Simulation summary

Formula; Space group; Case; Functional; Result
InAlSb2; Pna21; (010) surface; r²SCAN+rVV10; E_surf 0.59 J/m^2
Bi2SeCl; R-3m; -; r²SCAN+rVV10; "shear modulus 12 GPa; elastic modulus 31 GPa"
(1 0 1)-oriented In₅MgPt₃Te surface; Fmm2, orthorhombic; -; DFT-PBEsol; E_surf 0.82 J/m^2
Sc2InS; R-3m; -; DFT-r2SCAN; net spin moment 0.00 μB/atom
BaThAlP3; Cmcm; -; DFT-r2SCAN; "density ρ 4.98 g/cc; energy relative to competing phases 25 meV per atom; cohesive energy per atom 4.92 eV/atom"
Ag₂HgSe₃SiTe; Cm, monoclinic; -; r²SCAN+rVV10; "shear modulus 13 GPa; elastic modulus 34 GPa"
(1 1 1)-oriented AlZn₂Zr surface; P4/mmm, tetragonal; -; DFT-PBEsol; E_surf 1.89 J/m^2
Ge₂HfNaOTaV₂; P4/nmm, tetragonal; -; DFT-r2SCAN; "density ρ 8.56 g/cc; energy relative to competing phases 113 meV per atom; cohesive energy per atom 5.40 eV/atom; DOS at the Fermi level 0.29 per eV per atom"
(12-32)-oriented Ba₈Bi₃Pt₃ surface; R3, rhombohedral; -; r²SCAN+rVV10; E_surf 0.58 J/m^2
AlBa₃H₂NO₃; Cmce, orthorhombic; -; DFT-HSE06; theoretical band gap 4.41 eV
As₂Te₂W; P3m1, trigonal; -; r²SCAN+rVV10; net spin moment 0.00 μB/atom
AgNa₇Te₄; P4₂/nmc, tetragonal; -; r²SCAN+rVV10; V/N 30.3 Å³/atom